First-principles data

the reaction TiCl* → Ti* + Cl* on Si-terminated C54-TiSi2(111); harmonic transition-state theory on rev-vdW-DF2 (remark: this method missed its lab check on barriers); log10 of the forward rate constant in s⁻¹ (200 °C): -1.1; log10 of the forward rate constant in s⁻¹ (300 °C): 1.2; log10 of the forward rate constant in s⁻¹ (400 °C): 2.9; log10 of the backward rate constant in s⁻¹ (300 °C, per site at unit coverages): 11.5
SiH$_{2}$I$_{2}$ + SiH$_{4}$ → SiH$_{3}$SiH$_{2}$I + HI (silylation, gas phase); PW6B95-D3(BJ)//ωB97X-D3(BJ) (remark: not checked against measurements); activation enthalpy at 298 K (from separated reactants, singlet path): 186.2 kJ/mol